According to TASK, SbCl5 (P6_3/mmc) has a mean electron effective mass of 0.71 m_e.

At the r2SCAN+rVV10 level, C7H8Se (P2_1) shows a mean electron effective mass of 1.46 m_e.

According to PBEsol+D3(BJ), ordered Mg0.25Zn0.75Se0.75Te0.25 (Amm2) has a mean electron effective mass of 0.11 m_e.

According to GGA-PBEsol, HfPtO4 (Cmmm) (remark: doubtful) has a mean electron effective mass of 0.39 m_e.

At the HLE17 level, MgZnPbTiO6 (R3) (in the MgZnPbMnO6 lattice) shows a mean electron effective mass of 1.19 m_e.

At the LDA level, Lu2Ge2O5 (P-3m1) shows a mean electron effective mass of 0.36 m_e.

According to TASK, ordered In0.25Ga0.75Te0.5Se0.5 (Cm) has a mean electron effective mass of 0.19 m_e.

At the r²SCAN level, Ba2CaF6 (I4/mmm) shows a mean electron effective mass of 0.63 m_e.

At the HSE12s level, La2SiO5 (C2/c) (biaxially strained by -3% in the (001) plane) shows a mean electron effective mass of 0.71 m_e.

According to r²SCAN, Ag3TaSSe3 (R3m) (-2% biaxial strain in the (11-20) plane) (remark: doubtful) has a mean electron effective mass of 1.14 m_e.

According to r²SCAN, tetragonal CaTiO3 (I4/mcm) ([110] axis strained uniaxially by +0.75%) (remark: doubtful) has a mean electron effective mass of 0.83 m_e.

At the r2SCAN+D3(BJ) level, C8H10N14O4 (P-1) (+2% biaxial strain in the (001) plane, other dimensions held) (remark: doubtful) shows a mean electron effective mass of 4.41 m_e.

According to rev-vdW-DF2, ordered In0.25Ga0.75P (P3m1) ((10-10) plane strained biaxially by -3%, remaining dimensions unchanged) has a mean electron effective mass of 0.18 m_e.

According to r²SCAN, bronze-phase TiO2 has a mean electron effective mass of 2.11 m_e. Measurements on TiO2 (anatase, I41/amd) find an electron mass of 1 m_e (approximate).

At the HSE level, Cs2SeCl2Br4 (I4/mmm) shows a mean electron effective mass of 0.55 m_e.

At the GGA-PBEsol level, B2Al3P5 (R3m) shows a mean electron effective mass of 0.35 m_e.

At the LDA level, Pb2CdS2Se (C2) (remark: doubtful: the gap is so narrow that the bands may be inverted) shows a mean electron effective mass of 0.17 m_e.

At the LDA+U level, H4CuO2Cl2 (Pmna) (remark: doubtful) shows a mean electron effective mass of 2.39 m_e.

At the GGA-PBEsol level, CsPCl6 (F-43m) shows a mean electron effective mass of 0.83 m_e.

According to GGA-PBEsol, ordered Ba0.5Sr0.5Ca2PBi (I4mm) has a mean electron effective mass of 0.15 m_e.

According to LDA, zinc-blende CdS (F-43m) (+1.5% shear strain between [110] and [001]) has a mean electron effective mass of 0.10 m_e. When unstrained CdS (phase not stated) is measured, the electron mass is 0.2 m_e (isotropic).

At the GAM level, Mg4Sn3S7 (Imm2) shows a mean electron effective mass of 0.59 m_e.

According to AM05, RbLiWO4 (P6_3) has a mean electron effective mass of 0.62 m_e.

According to r²SCAN, Rb4O8ICl3 (Imm2) (+2% uniaxial strain along [010], other dimensions held) has a mean electron effective mass of 0.90 m_e.

At the BLYP+D3 level, SrBi2O4 (C2/m) (-1% biaxial strain in the (100) plane) shows a mean electron effective mass of 1.44 m_e.

At the PBEsol+SOC level, UBi2O6 (P-3m1) (biaxially strained by +1% in the (0001) plane) shows a mean electron effective mass of 7.53 m_e.

According to MS0, LiBSe2 (I-42d) (-0.5% uniaxial strain along [001]) has a mean electron effective mass of 0.41 m_e.

At the HSE level, MgSnC2N4 (R-3m) shows a mean electron effective mass of 0.60 m_e.

According to rev-vdW-DF2, 2H-WSe2 (P6_3/mmc) (sheared by +2.25% between the [1-100] and [11-20] axes) (remark: doubtful) has a mean electron effective mass of 0.48 m_e.

According to r²SCAN, Ga4SnSb2Se (I-42m) (remark: doubtful: the gap is so narrow that the bands may be inverted) has a mean electron effective mass of 0.02 m_e.

At the GGA-PBEsol level, 3R-CuInO2 (sheared by +3% between the [1-100] and [11-20] axes) shows a mean electron effective mass of 0.50 m_e.

According to r²SCAN, InSnO3 (P-31m) has a mean electron effective mass of 0.23 m_e.